{"formula": "S", "sg": "P3₂21", "measured": "S (rhombic α, Fddd): density 2.07 g/cm³ (293 K)", "xc": "PBE", "density [g/cm³]": 1.564, "mean distance to the nearest neighbour [Å]": 2.078, "lattice constant c [Å]": 4.423, "mean distance from the S site to its 2 nearest neighbours [Å]": 2.078}
{"formula": "hcp Pd", "measured": "Pd (Fm-3m): density 12.02 g/cm³ (at STP)", "xc": "PBEsol", "density [g/cm³]": 12.05, "mean distance to the nearest neighbour [Å]": 2.724, "lattice constant a [Å]": 2.724, "lattice constant c [Å]": 4.565, "mean distance from the Pd site to its 12 nearest neighbours [Å]": 2.748}
{"formula": "Ti₂SnCGe₂", "sg": "P3m1", "xc": "rev-vdW-DF2", "density [g/cm³]": 5.437, "mean distance to the nearest neighbour [Å]": 2.325, "lattice constant a [Å]": 3.137, "lattice constant c [Å]": 13.32, "mean distance from the Ti site to its first shell of neighbours [Å]": 2.388}
{"formula": "GaFe3O6", "sg": "R3", "xc": "PBEsol", "density [g/cm³]": 5.677, "mean distance to the nearest neighbour [Å]": 1.915, "lattice constant a [Å]": 4.981, "lattice constant c [Å]": 13.61, "mean distance from the Ga site to its 6 nearest neighbours [Å]": 2.003}